| Crystal | Symmetry | System | Functional | Remark | Result |
|---|---|---|---|---|---|
| 4H-SiC | - | complex formed by N incorporated on the C sublattice and F incorporated on the C sublattice, 4H polytype, charge 0, on the C site with 4 Si at 1.89 Å and the C site with 4 Si at 1.88 to 1.90 Å | DFT-r2SCAN | such values missed their lab check; the frozen core may make Si's shifts 10 to 20% too large | initial-state chemical shift of the silicon 2p binding energy for one atom 3.3 Å from the centre of the defect, referenced to the perfect lattice -0.04 eV |
| β-Si3N4 | - | interstitial Si, charge +2 | DFT-r2SCAN | such values missed their lab check; the frozen core may make Si's shifts 10 to 20% too large | initial-state Si 2p core-level shift (CLS, binding-energy scale) from pristine bulk for one atom in the shell 3.1 Å from the defect center, higher in value of the shell's 2 site classes 1.01 eV; initial-state chemical shift of the silicon 2p binding energy for one atom 3.2 Å from the centre of the defect, referenced to the perfect lattice 1.32 eV |
| diamond cubic Si | Fd-3m | B on Si's site next to interstitial O, charge -1 | DFT-r2SCAN | such values missed their lab check; one k-point can split like atoms by about 0.3 eV; the frozen core may make Si's shifts 10 to 20% too large | initial-state Si 2p core-level binding-energy shift relative to the perfect crystal, averaged over 2 atoms 3.7 Å from the defect center -0.46 eV; initial-state chemical shift of the silicon 2p binding energy for one atom 4.4 Å from the centre of the defect, referenced to the perfect lattice -0.32 eV; initial-state Si 2p core-level binding-energy shift relative to the perfect crystal, averaged over 2 atoms 4.5 Å from the defect center -0.34 eV; initial-state Si 2p core-level binding-energy shift relative to the perfect crystal (single atom 4.7 Å from the defect center, lower value of the 2 inequivalent sites at that distance) -0.38 eV; initial-state Si 2p core-level shift (CLS, binding-energy scale) from pristine bulk for one atom in the shell 4.7 Å from the defect center, higher in value of the shell's 2 site classes -0.29 eV; initial-state chemical shift of the silicon 2p binding energy for one atom 5.1 Å from the centre of the defect, referenced to the perfect lattice -0.37 eV |
| α-quartz SiO2 | P3221, #154 | complex formed by a H interstitial and Ga incorporated on the Si sublattice, charge 0 | DFT-r2SCAN | such values missed their lab check | initial-state chemical shift of the silicon 2p binding energy for one atom 3.8 Å from the centre of the defect, referenced to the perfect lattice -0.45 eV; initial-state Si 2p core-level binding-energy shift relative to the perfect crystal (single atom 3.9 Å from the defect center, lower value of the 2 inequivalent sites at that distance) 0.19 eV; initial-state Si 2p core-level shift (CLS, binding-energy scale) from pristine bulk for one atom in the shell 3.9 Å from the defect center, higher in value of the shell's 2 site classes 0.27 eV |